Relaxed structures from a DFT study of interstitial H near the interface of amorphous Al2O3 on monolayer WSe2

They can include metastable forms and reference structures, such as a clean host or a free molecule. Learned potentials proposed many of the starting structures, and made any amorphous part.

A periodic cell (Al64H9O100Se32W16, charge -1), relaxed in r2SCAN+rVV10:
221
Lattice="13.1978 0 0 0 11.4296 0 0 0 19.3007" pbc="T T T"
Se 0.69 1.113 1.533
Se 3.975 1.124 1.497
Se 7.285 1.131 1.496
Se 10.58 1.123 1.534
Se 2.319 3.966 1.506
Se 5.63 3.97 1.504
Se 8.923 3.989 1.534
Se 0.667 6.835 1.509
Se 3.982 6.815 1.477
Se 7.286 6.822 1.492
Se 10.573 6.85 1.528
Se 2.322 9.697 1.484
Se 5.63 9.697 1.47
Se 8.933 9.697 1.494
Se 12.219 9.704 1.506
Se 12.217 4.001 1.562
W 3.984 8.73 3.132
W 7.269 8.736 3.144
W 2.34 0.166 3.173
W 5.63 0.17 3.154
W 8.919 0.168 3.174
W 12.234 0.167 3.191
W 0.685 3.024 3.199
W 3.976 3.025 3.175
W 7.274 3.025 3.182
W 10.567 3.028 3.203
W 2.336 5.877 3.159
W 5.63 5.879 3.164
W 8.924 5.891 3.192
W 12.217 5.899 3.201
W 0.677 8.747 3.162
W 10.575 8.75 3.183
Se 3.989 1.116 4.839
Se 7.266 1.116 4.842
Se 5.623 3.981 4.845
Se 0.693 6.842 4.825
Se 3.982 6.836 4.817
Se 7.263 6.849 4.837
Se 2.351 9.673 4.808
Se 5.617 9.688 4.806
Se 8.897 9.685 4.819
Se 12.232 9.694 4.849
Se 0.693 1.114 4.851
Se 10.569 1.109 4.856
Se 2.336 3.983 4.853
Se 8.911 3.979 4.863
Se 12.225 3.984 4.87
Se 10.568 6.854 4.865
H 1.451 7.529 7.041
H 1.864 10.893 7.161
H 9.59 6.196 7.45
O 12.378 0.488 7.688
H 7.453 8.312 7.805
O 6.991 9.171 7.812
O 9.739 10.177 7.787
O 1.441 2.129 7.909
O 9.49 5.373 7.933
O 1.555 10.378 7.913
O 1.371 7.494 8.006
Al 10.659 0.305 8.09
O 6.598 0.28 8.211
O 9.131 1.06 8.193
O 6.902 6.081 8.158
O 4.275 7.396 8.172
O 11.693 3.159 8.344
O 7.124 3.318 8.303
O 4.321 1.821 8.395
Al 13.006 2.084 8.446
O 12.062 5.922 8.354
O 12.178 8.886 8.365
Al 8.035 10.756 8.358
O 4.455 4.63 8.511
Al 5.372 8.81 8.585
Al 13.059 10.476 8.628
Al 5.426 3.182 8.694
Al 12.905 7.305 8.744
O 4.253 10.152 8.725
Al 10.94 4.663 8.848
Al 7.973 4.906 8.823
Al 5.085 0.294 8.998
Al 5.408 6.198 8.959
Al 2.643 1.877 9.079
Al 8.342 2.287 9.093
Al 2.769 7.182 9.06
Al 10.602 9.346 9.081
Al 2.498 10.115 9.517
O 9.359 3.664 9.55
O 11.378 10.939 9.663
O 2.32 5.672 9.831
O 5.972 7.902 9.938
O 9.765 8.127 9.915
O 2.735 0.366 10.043
O 0.748 9.986 10.091
O 8.299 10.391 10.092
O 13.179 1.631 10.212
Al 3.653 4.458 10.168
O 2.866 8.439 10.321
O 2.499 3.061 10.421
O 5.3 3.296 10.514
O 0.164 7.312 10.482
O 7.757 1.656 10.582
O 5.141 0.564 10.726
O 7.598 4.952 10.66
O 10.656 5.447 10.686
O 4.881 5.797 10.682
Al 11.946 0.658 11.142
Al 1.028 5.853 11.072
Al 8.516 8.918 11.178
O 0.095 4.36 11.3
Al 9.215 4.381 11.287
Al 10.683 7.187 11.327
Al 8.576 0.198 11.436
Al -0.001 9.128 11.441
Al 6.201 1.752 11.526
Al 0.958 2.643 11.509
O 10.241 0.922 11.601
Al 6.034 4.669 11.632
Al 5.735 7.624 11.631
Al 3.571 0.486 11.686
O 11.494 8.754 11.717
O 9.075 7.41 12.031
Al 2.825 8.056 12.122
O 6.886 8.899 12.133
O 10.434 3.418 12.175
Al 11.726 4.658 12.172
O 12.607 10.765 12.264
O 2.142 6.284 12.393
O 9.199 10.08 12.37
O 3.588 10.289 12.424
O 7.081 0.412 12.527
O 1.823 1.012 12.503
O 12.528 1.782 12.618
O 6.612 3.204 12.631
O 1.264 8.762 12.643
O 6.452 6.274 12.68
O 11.697 6.405 12.696
O 4.287 1.813 12.805
O 4.408 7.67 12.809
O 1.842 3.449 13.049
O 4.517 4.692 13.075
O 8.758 5.054 13.133
Al 10.855 9.953 13.06
Al 10.591 1.851 13.212
Al 8.1 6.686 13.212
Al 0.294 0.473 13.474
Al 2.697 5.071 13.68
O 8.761 2.131 13.782
O 12.194 4.177 13.815
Al 7.12 9.522 13.796
Al 2.758 1.893 13.871
Al 5.247 3.105 13.91
O 10.78 0.049 14.035
Al 5.097 6.326 14.016
Al 7.512 0.939 14.127
Al 8.113 3.744 14.09
Al 3.9 10.284 14.131
Al 0.508 3.545 14.318
Al 11.831 7.04 14.326
O 7.873 7.966 14.414
O 10.996 8.659 14.395
Al 1.173 8.98 14.379
O 5.52 9.869 14.704
O 0.466 10.56 14.726
O 7.911 10.786 14.741
O 0.867 1.848 14.809
O 6.561 4.2 14.84
O 3.253 0.39 14.865
O 6.11 1.7 14.917
O 1.302 5.02 14.876
O 3.58 6.072 14.918
O 2.865 9.027 14.899
O 11.021 2.252 15.035
O 3.651 3.128 14.96
O 0.215 7.64 15.032
Al 11.187 4.003 15.283
O 11.068 5.852 15.432
O 6.037 6.62 15.557
Al 10.527 0.579 15.724
O 9.302 4.077 15.737
Al 10.579 8.937 16.142
O 12.897 3.623 16.246
Al 7.597 7.552 16.167
O 8.839 1.151 16.353
Al 6.504 4.952 16.433
O 12.126 0.438 16.544
O 9.471 7.661 16.55
O 9.85 10.438 16.532
Al 8.121 10.808 16.515
Al 3.1 0.494 16.638
Al 0.053 1.812 16.553
Al 0.816 5.006 16.578
Al 5.597 9.894 16.585
Al 0.153 10.577 16.558
Al 6.045 1.676 16.698
Al 3.719 3.425 16.697
Al 3.569 5.947 16.671
Al 9.689 5.898 16.677
Al 3.097 8.857 16.735
H 4.823 8.405 16.782
O 7.226 9.162 16.837
Al 8.791 2.79 16.949
Al 0.263 7.869 16.869
O 12.155 9.088 16.93
O 7.889 5.897 17
O 1.352 9.302 17.015
O 6.485 0.028 17.088
O 1.397 0.664 17.079
O 4.854 4.743 17.084
O 3.901 10.447 17.114
O 4.257 1.824 17.186
O 7.043 3.084 17.206
O 2.401 4.477 17.177
O 2.799 7.27 17.38
O 0.061 6.271 17.46
H 11.527 5.668 18.033
O 10.073 2.852 18.14
O 10.601 5.359 18.08
H 11.525 2.326 18.245
O 12.545 2.174 18.323
H 10.325 3.806 18.301
H 12.852 2.967 18.785

A periodic cell (Al64H9O100Se32W16, charge +1), relaxed in r2SCAN+rVV10:
221
Lattice="13.1978 0 0 0 11.4296 0 0 0 19.3007" pbc="T T T"
Se 4.068 0.972 1.542
Se 7.386 0.98 1.545
Se 4.075 6.658 1.524
Se 7.391 6.663 1.538
Se 2.413 9.54 1.534
Se 5.725 9.541 1.511
Se 9.038 9.544 1.542
Se 0.785 0.962 1.597
Se 10.68 0.977 1.593
Se 2.414 3.817 1.564
Se 5.727 3.815 1.556
Se 9.023 3.835 1.599
Se 12.31 3.863 1.64
Se 0.764 6.68 1.579
Se 10.68 6.697 1.597
Se 12.32 9.553 1.566
W 2.442 0.007 3.223
W 5.726 0.016 3.195
W 9.015 0.012 3.224
W 4.07 2.871 3.225
W 7.372 2.87 3.238
W 2.439 5.722 3.22
W 5.728 5.729 3.209
W 9.023 5.738 3.249
W 0.778 8.597 3.223
W 4.077 8.572 3.175
W 7.369 8.581 3.184
W 10.675 8.6 3.24
W 12.33 0.013 3.252
W 0.786 2.877 3.261
W 10.663 2.877 3.271
W 12.318 5.752 3.277
Se 5.71 9.531 4.839
Se 0.798 0.96 4.901
Se 4.09 0.96 4.884
Se 7.359 0.956 4.888
Se 10.656 0.951 4.912
Se 2.44 3.829 4.913
Se 5.716 3.83 4.892
Se 9.004 3.829 4.925
Se 12.326 3.83 4.938
Se 0.803 6.692 4.888
Se 4.088 6.685 4.867
Se 7.358 6.7 4.883
Se 10.661 6.708 4.926
Se 2.458 9.518 4.863
Se 8.988 9.527 4.865
Se 12.331 9.541 4.909
H 1.351 7.407 7.038
H 1.65 11.092 7.056
H 9.565 6.254 7.423
O 12.356 0.56 7.699
H 7.442 8.464 7.749
O 6.971 9.313 7.828
O 9.717 10.222 7.786
O 1.45 10.512 7.801
O 1.387 2.253 7.934
O 9.453 5.459 7.95
Al 10.636 0.364 8.029
O 1.309 7.567 7.999
O 9.108 1.107 8.157
O 7.097 3.406 8.25
O 6.83 6.153 8.206
O 4.217 7.475 8.168
O 6.62 0.427 8.333
O 4.276 1.915 8.383
O 11.626 3.199 8.361
O 12.038 5.959 8.425
O 12.141 8.908 8.436
Al 8.037 10.856 8.359
Al 12.959 2.158 8.473
Al 5.314 8.907 8.504
Al 5.399 3.266 8.647
O 4.394 4.697 8.562
O 4.23 10.294 8.595
Al 12.988 10.527 8.608
Al 7.934 4.981 8.81
Al 12.892 7.329 8.808
Al 10.893 4.71 8.852
Al 5.049 0.405 8.992
Al 8.299 2.351 9.012
Al 5.325 6.276 8.976
Al 2.604 1.999 9.073
Al 2.703 7.304 9.052
Al 10.563 9.401 9.09
Al 2.44 10.3 9.303
O 9.32 3.712 9.531
O 11.34 10.999 9.661
O 2.315 5.804 9.879
O 5.909 8.016 9.89
O 9.744 8.161 9.945
O 2.696 0.467 10.018
O 2.841 8.718 10.15
O 0.719 10.092 10.055
O 8.395 10.459 10.115
Al 3.581 4.521 10.211
O 13.136 1.715 10.252
O 2.479 3.109 10.49
O 5.376 3.288 10.468
O 0.234 7.369 10.547
O 7.8 1.74 10.551
O 5.083 0.638 10.745
O 7.583 5 10.658
O 10.608 5.477 10.715
O 4.791 5.82 10.733
Al 11.935 0.687 11.144
Al 8.562 8.945 11.115
Al 1.128 5.911 11.22
Al 9.197 4.39 11.272
Al 8.576 0.313 11.39
Al 6.243 1.798 11.45
O 0.105 4.444 11.371
Al 10.613 7.192 11.377
Al 13.175 9.135 11.364
Al 0.875 2.708 11.588
Al 6.044 4.638 11.568
Al 5.829 7.872 11.581
Al 3.493 0.684 11.67
O 10.233 0.91 11.66
O 11.47 8.766 11.726
Al 2.928 8.917 11.896
O 8.98 7.435 12.086
O 6.977 9.039 12.108
O 10.414 3.453 12.211
Al 11.718 4.691 12.214
O 12.585 10.771 12.269
O 4.286 7.979 12.415
O 7.109 0.453 12.47
O 2.367 5.978 12.518
O 9.195 10.027 12.508
O 3.54 10.472 12.478
O 1.77 0.996 12.568
O 6.621 3.197 12.639
O 6.251 6.386 12.58
O 1.296 8.799 12.566
O 12.498 1.809 12.662
O 11.627 6.432 12.719
O 4.439 4.456 12.793
Al 4.257 6.253 12.824
O 4.191 1.812 12.909
O 8.635 5.054 13.117
Al 10.946 9.979 13.088
Al 10.568 1.887 13.242
O 1.728 3.395 13.174
Al 7.912 6.642 13.198
Al 0.22 0.482 13.532
Al 7.821 9.509 13.603
O 8.719 2.128 13.801
Al 5.199 3.122 13.874
O 12.208 4.26 13.879
Al 2.733 4.792 13.936
Al 2.654 1.897 13.968
Al 8.005 3.725 14.045
O 10.842 0.063 14.066
Al 7.457 0.943 14.098
Al 3.771 10.427 14.227
Al 11.732 7.029 14.347
Al 1.099 8.927 14.313
O 10.911 8.657 14.41
Al 0.45 3.555 14.499
O 7.716 7.906 14.472
O 3.91 6.126 14.579
H 5.369 8.871 14.647
O 0.418 10.51 14.736
O 6.489 4.262 14.849
O 5.364 9.836 14.794
O 7.827 10.794 14.77
O 6.083 1.737 14.903
O 0.879 1.829 14.921
O 2.78 9.088 14.879
O 3.254 0.46 15.019
O 10.941 2.295 15.023
O 3.598 3.286 14.951
O 0.144 7.604 14.992
O 1.436 4.932 15.143
Al 11.168 4.023 15.345
O 10.97 5.874 15.466
Al 10.586 0.62 15.752
O 9.219 4.102 15.8
Al 4.346 6.521 16.233
Al 10.504 8.929 16.169
O 12.787 3.612 16.277
Al 7.519 7.708 16.322
O 8.836 1.16 16.377
O 5.6 7.802 16.371
O 9.868 10.481 16.485
O 12.181 0.506 16.582
Al 6.538 4.607 16.562
Al 9.527 5.886 16.615
O 9.371 7.667 16.58
Al 0.112 10.553 16.591
Al 8.144 10.899 16.559
Al 5.984 1.659 16.678
Al 0.228 1.825 16.721
Al 2.872 8.844 16.707
Al 5.694 9.775 16.702
Al 3.162 0.435 16.806
Al 3.583 3.51 16.761
Al 0.861 4.844 16.821
O 7.636 5.954 16.788
Al 0.124 7.784 16.845
O 4.801 4.864 16.931
O 12.074 9.045 16.927
O 6.411 0.033 17.046
Al 8.853 2.768 16.987
O 7.391 9.32 17.037
O 3.03 7.201 17.084
O 1.227 9.192 17.081
O 3.95 10.221 17.128
O 1.44 0.479 17.162
O 4.256 1.869 17.172
O 7.047 3.025 17.258
O 2 3.642 17.426
O 0.125 6.225 17.528
O 10.16 2.816 18.133
O 10.323 5.375 18.096
H 11.22 5.73 18.179
H 11.696 2.325 18.343
H 10.324 3.781 18.331
O 12.697 2.155 18.427
H 13.05 2.881 18.963

A periodic cell (Al64H9O100Se32W16, charge +1), relaxed in r2SCAN+rVV10:
221
Lattice="13.1978 0 0 0 11.4296 0 0 0 19.3007" pbc="T T T"
Se 3.995 6.638 1.541
Se 2.335 9.523 1.548
Se 5.646 9.526 1.53
Se 0.707 0.939 1.613
Se 3.99 0.954 1.561
Se 7.305 0.963 1.566
Se 10.601 0.962 1.61
Se 2.334 3.799 1.577
Se 5.647 3.797 1.574
Se 8.942 3.82 1.614
Se 12.227 3.842 1.649
Se 7.308 6.649 1.556
Se 0.679 6.662 1.591
Se 10.595 6.687 1.622
Se 8.955 9.53 1.562
Se 12.238 9.538 1.581
W 3.99 2.853 3.241
W 2.355 5.704 3.232
W 5.647 5.71 3.226
W 0.696 8.579 3.234
W 3.998 8.554 3.189
W 7.287 8.565 3.203
W 2.363 11.418 3.239
W 5.645 11.428 3.216
W 8.935 11.426 3.244
W 0.704 2.859 3.272
W 7.292 2.854 3.255
W 10.583 2.862 3.285
W 8.939 5.722 3.267
W 12.237 5.733 3.29
W 10.594 8.588 3.259
W 12.25 11.426 3.268
Se 0.72 0.944 4.914
Se 4.008 0.944 4.903
Se 7.28 0.941 4.908
Se 10.579 0.939 4.929
Se 2.357 3.813 4.926
Se 5.636 3.813 4.91
Se 8.924 3.813 4.941
Se 0.719 6.674 4.902
Se 4.002 6.665 4.88
Se 7.276 6.684 4.9
Se 10.581 6.693 4.94
Se 2.377 9.497 4.875
Se 5.627 9.512 4.859
Se 8.908 9.512 4.885
Se 12.254 9.526 4.924
Se 12.247 3.813 4.95
H 1.403 7.519 7.027
H 1.74 11.104 7.098
H 9.579 6.23 7.403
O 12.359 0.569 7.677
H 7.456 8.517 7.709
O 6.966 9.352 7.805
O 9.708 10.265 7.768
O 1.496 10.521 7.827
O 1.411 2.225 7.922
O 9.477 5.426 7.92
Al 10.636 0.401 8.033
O 1.328 7.604 7.993
O 6.865 6.107 8.132
O 4.219 7.483 8.116
O 9.103 1.119 8.232
O 11.652 3.201 8.332
O 7.07 3.379 8.306
O 12.057 5.973 8.345
O 12.135 8.953 8.348
O 6.629 0.47 8.356
O 4.279 1.908 8.413
Al 12.978 2.152 8.442
Al 8.037 10.88 8.374
O 4.389 4.712 8.526
Al 5.321 8.912 8.49
O 4.233 10.284 8.628
Al 13.011 10.544 8.581
Al 5.374 3.269 8.675
Al 12.868 7.375 8.722
Al 10.93 4.714 8.812
Al 7.96 4.944 8.772
Al 5.361 6.282 8.885
Al 5.057 0.396 9.01
Al 2.726 7.312 9.037
Al 10.568 9.433 9.05
Al 2.607 1.986 9.089
Al 8.241 2.311 9.103
Al 2.45 10.266 9.37
O 9.32 3.677 9.513
O 11.355 11.015 9.645
O 5.92 7.976 9.829
O 2.314 5.836 9.885
O 9.751 8.192 9.885
O 2.695 0.458 10.042
O 0.722 10.067 10.033
O 8.342 10.464 10.12
O 13.146 1.711 10.226
Al 3.592 4.58 10.171
O 2.881 8.65 10.216
O 2.468 3.164 10.444
O 5.296 3.35 10.518
O 0.108 7.409 10.478
O 7.633 5.015 10.633
O 7.731 1.746 10.67
O 10.643 5.479 10.652
O 4.916 5.862 10.673
O 5.083 0.6 10.758
Al 11.938 0.687 11.134
Al 0.988 5.959 11.12
Al 8.504 8.933 11.117
Al 9.25 4.391 11.212
O 0.051 4.433 11.265
Al 10.673 7.229 11.281
Al 13.161 9.185 11.377
Al 8.535 0.264 11.456
Al 0.872 2.767 11.497
Al 6.098 4.706 11.508
Al 5.726 7.618 11.502
Al 6.131 1.787 11.558
Al 3.502 0.574 11.689
O 10.225 0.885 11.666
O 11.437 8.831 11.714
O 9.058 7.427 11.982
Al 2.973 8.65 11.996
O 6.869 8.881 12.037
O 10.441 3.44 12.158
Al 11.717 4.7 12.179
O 12.616 10.804 12.254
O 3.594 10.313 12.437
O 1.97 6.196 12.518
O 9.04 10.05 12.509
O 7.04 0.412 12.573
O 1.858 0.947 12.58
O 12.545 1.824 12.648
O 6.424 6.29 12.635
O 1.293 8.846 12.562
O 6.544 3.295 12.655
O 11.649 6.452 12.662
O 4.352 7.744 12.654
O 4.276 1.867 12.831
O 1.763 3.415 13.07
O 8.733 5.063 13.127
Al 10.81 9.976 13.075
Al 10.577 1.892 13.219
O 4.398 4.787 13.228
Al 8.094 6.697 13.162
Al 0.29 0.48 13.484
Al 7.377 9.609 13.607
Al 2.575 5.023 13.659
O 8.706 2.173 13.768
O 12.22 4.281 13.84
Al 5.019 6.433 13.8
Al 2.712 1.9 13.929
Al 7.931 3.738 13.9
Al 5.166 3.17 13.956
O 10.794 0.054 14.061
Al 7.499 0.964 14.167
Al 3.925 10.322 14.169
Al 11.788 7.04 14.297
Al 1.113 8.974 14.292
Al 0.463 3.516 14.4
O 7.863 7.977 14.363
O 10.962 8.665 14.385
O 5.539 9.891 14.668
O 0.47 10.54 14.739
H 3.019 7.276 14.777
O 7.896 10.823 14.811
O 3.305 0.391 14.904
O 0.935 1.835 14.879
O 6.541 4.272 14.88
O 3.441 6.39 14.866
O 2.832 9.003 14.893
O 6.125 1.772 14.954
O 10.968 2.306 14.975
O 3.637 3.121 15.008
O 0.203 7.619 14.964
O 1.456 4.859 15.063
Al 11.194 4.044 15.326
O 5.795 6.894 15.439
O 11.085 5.924 15.491
Al 10.63 0.637 15.741
O 9.384 4.156 15.931
Al 7.576 7.614 16.11
Al 10.549 8.927 16.128
O 12.793 3.599 16.24
O 8.93 1.184 16.389
Al 4.427 6.431 16.44
Al 5.752 10.114 16.435
O 9.402 7.679 16.539
O 12.23 0.52 16.561
Al 6.62 4.655 16.578
O 9.916 10.46 16.551
Al 0.168 10.568 16.576
Al 8.226 10.887 16.562
Al 3.201 0.501 16.679
Al 6.075 1.728 16.732
Al 0.284 1.846 16.692
Al 0.881 4.785 16.733
Al 9.641 5.904 16.686
Al 3.591 3.425 16.755
Al 0.163 7.792 16.797
Al 2.99 8.978 16.765
O 7.161 9.172 16.848
O 7.736 5.961 16.89
O 12.131 9.054 16.897
Al 8.954 2.795 17.026
O 4.808 4.773 16.97
O 4.055 10.37 17.011
O 6.588 0.115 17.11
O 1.497 0.479 17.108
O 1.308 9.166 17.065
O 4.328 1.838 17.206
O 7.138 3.076 17.285
O 1.99 3.567 17.375
O 3.722 7.6 17.404
O 0.403 6.253 17.474
O 10.234 2.818 18.212
O 10.45 5.426 18.168
H 11.329 5.796 18.31
O 12.774 2.165 18.409
H 11.769 2.339 18.358
H 10.413 3.776 18.402
H 13.153 2.866 18.959

A periodic cell (Al64H9O100Se32W16, charge +1), relaxed in r2SCAN+rVV10:
221
Lattice="13.1978 0 0 0 11.4296 0 0 0 19.3007" pbc="T T T"
Se 5.746 9.741 1.299
Se 4.074 1.178 1.425
Se 7.442 1.19 1.42
Se 5.756 3.999 1.438
Se 4.089 6.82 1.4
Se 7.431 6.828 1.399
Se 2.413 9.737 1.419
Se 9.099 9.741 1.412
Se 0.819 1.144 1.521
Se 10.726 1.158 1.504
Se 2.431 4.003 1.471
Se 9.064 4.016 1.494
Se 12.348 4.035 1.54
Se 0.788 6.866 1.482
Se 10.721 6.883 1.491
Se 12.354 9.746 1.472
W 5.76 0.22 3.035
W 4.099 8.758 3.016
W 7.41 8.767 3.013
W 2.477 0.192 3.126
W 9.047 0.199 3.11
W 4.102 3.064 3.117
W 7.403 3.062 3.124
W 2.466 5.909 3.12
W 5.76 5.919 3.08
W 9.055 5.925 3.132
W 0.806 8.782 3.126
W 10.707 8.784 3.134
W 12.362 0.197 3.17
W 0.816 3.059 3.178
W 10.695 3.059 3.174
W 12.348 5.932 3.178
Se 4.128 6.892 4.738
Se 7.385 6.908 4.745
Se 5.751 9.723 4.653
Se 9 9.709 4.74
Se 0.835 1.137 4.825
Se 4.145 1.143 4.764
Se 7.377 1.138 4.763
Se 10.677 1.135 4.822
Se 2.479 4.017 4.818
Se 5.752 4.03 4.779
Se 9.028 4.02 4.817
Se 12.351 4.014 4.849
Se 0.832 6.879 4.795
Se 10.683 6.89 4.825
Se 2.508 9.695 4.751
Se 12.357 9.718 4.818
H 1.372 7.495 7.062
H 1.701 11.112 7.175
H 9.533 6.175 7.488
O 12.328 0.517 7.716
H 7.405 8.433 7.719
O 6.928 9.279 7.79
O 9.695 10.216 7.794
O 1.468 10.463 7.85
O 1.388 2.152 7.964
O 9.439 5.355 7.977
O 1.297 7.535 8.03
Al 10.617 0.351 8.132
O 4.187 7.419 8.129
O 6.84 6.036 8.151
O 9.079 1.072 8.273
O 6.601 0.379 8.365
O 11.625 3.145 8.385
O 7.043 3.309 8.371
O 12.012 5.921 8.394
O 12.117 8.897 8.368
Al 8.015 10.809 8.401
O 4.265 1.849 8.459
Al 12.955 2.098 8.496
Al 5.288 8.853 8.511
O 4.363 4.645 8.584
O 4.203 10.23 8.649
Al 12.987 10.486 8.622
Al 5.351 3.211 8.764
Al 7.917 4.884 8.848
Al 12.839 7.316 8.77
Al 10.893 4.655 8.881
Al 5.339 6.222 8.915
Al 5.041 0.333 9.047
Al 2.593 1.937 9.131
Al 2.704 7.247 9.072
Al 10.549 9.369 9.075
Al 8.226 2.257 9.17
Al 2.425 10.21 9.405
O 9.286 3.626 9.592
O 11.336 10.951 9.693
O 5.896 7.919 9.835
O 2.285 5.777 9.923
O 9.761 8.118 9.921
O 2.673 0.402 10.077
O 0.697 10.007 10.074
O 8.35 10.393 10.141
O 2.854 8.597 10.239
O 13.126 1.659 10.282
Al 3.576 4.537 10.251
O 2.445 3.108 10.487
O 0.077 7.349 10.524
O 5.26 3.287 10.593
O 7.7 1.649 10.714
O 7.566 4.948 10.703
O 10.616 5.418 10.714
O 4.906 5.826 10.693
O 5.074 0.536 10.797
Al 8.513 8.854 11.137
Al 11.928 0.635 11.201
Al 0.967 5.898 11.171
O 0.021 4.371 11.31
Al 9.191 4.356 11.299
Al 10.681 7.166 11.337
Al 13.155 9.127 11.44
Al 8.524 0.19 11.495
Al 0.87 2.729 11.541
Al 5.714 7.54 11.513
Al 6.114 1.72 11.626
Al 6.01 4.646 11.638
Al 3.486 0.518 11.72
O 10.209 0.827 11.709
O 11.428 8.774 11.776
O 9.071 7.371 12.038
Al 2.964 8.597 12.022
O 6.893 8.791 12.012
O 10.399 3.384 12.217
Al 11.684 4.636 12.222
O 12.606 10.746 12.307
O 9.027 9.994 12.538
O 3.561 10.273 12.462
O 7.038 0.311 12.646
O 1.859 0.887 12.64
O 1.957 6.113 12.552
O 4.327 7.68 12.638
O 1.295 8.78 12.617
O 12.519 1.753 12.717
O 6.565 3.197 12.729
O 6.396 6.255 12.699
O 11.654 6.389 12.714
O 4.286 1.776 12.886
O 1.756 3.354 13.119
O 4.447 4.672 13.085
Al 10.791 9.911 13.128
O 8.699 5.035 13.175
Al 8.058 6.681 13.211
Al 10.542 1.833 13.274
Al 0.297 0.408 13.531
Al 7.368 9.596 13.566
O 8.69 2.117 13.814
Al 2.581 5.015 13.764
Al 4.922 6.364 13.81
O 12.173 4.196 13.883
Al 2.716 1.862 13.971
Al 5.171 3.125 13.989
Al 7.958 3.71 14.019
O 10.73 11.415 14.112
Al 7.498 0.907 14.245
Al 3.929 10.308 14.186
Al 11.77 6.998 14.343
Al 0.441 3.456 14.417
O 7.852 7.981 14.409
O 10.927 8.613 14.447
Al 1.183 8.882 14.362
O 5.557 9.634 14.379
H 5.5 8.751 14.806
O 0.48 10.457 14.774
O 0.915 1.773 14.923
O 6.49 4.231 14.931
O 3.508 6.126 14.89
O 7.788 10.738 14.886
O 3.363 0.354 14.993
O 3.636 3.108 15.027
O 0.183 7.57 15.009
O 2.889 9.06 14.978
O 6.123 1.681 15.061
O 10.914 2.236 15.057
O 1.368 4.813 15.088
Al 11.16 3.985 15.361
O 5.746 7.029 15.435
O 11.02 5.873 15.516
Al 10.56 0.557 15.79
O 9.266 4.107 15.859
Al 7.47 7.62 16.149
Al 10.501 8.891 16.184
O 12.755 3.533 16.29
O 8.812 1.119 16.376
Al 4.36 6.415 16.381
O 12.185 0.422 16.581
Al 6.568 4.607 16.636
O 9.319 7.668 16.591
O 9.819 10.409 16.625
Al 0.154 10.489 16.595
Al 8.101 10.81 16.611
Al 0.216 1.762 16.692
Al 9.55 5.886 16.666
Al 3.19 0.474 16.761
Al 6.058 1.66 16.83
Al 3.593 3.437 16.777
Al 0.846 4.735 16.759
Al 0.139 7.733 16.831
Al 3.015 8.944 16.792
O 7.664 5.941 16.891
O 12.102 8.999 16.942
Al 8.89 2.741 16.984
O 4.805 4.779 17.04
O 1.466 0.427 17.142
O 1.31 9.084 17.091
O 7.016 9.134 17.067
O 4.307 1.827 17.262
O 7.108 3.04 17.343
O 4.032 10.362 17.298
O 2.004 3.584 17.422
O 6.603 0.115 17.496
O 0.323 6.187 17.519
O 3.837 7.621 17.456
Al 5.721 10.046 17.814
O 10.196 2.786 18.136
O 10.374 5.376 18.141
H 11.282 5.7 18.202
H 11.699 2.294 18.313
H 10.364 3.751 18.322
O 12.7 2.102 18.411
H 13.066 2.862 18.888
